Calculated properties

* WNi4 (space group I4/m), -1.2% uniaxial strain along [110]: MEAM (force field) lowest optical phonon at the zone centre (negative if imaginary) 190.8 cm⁻¹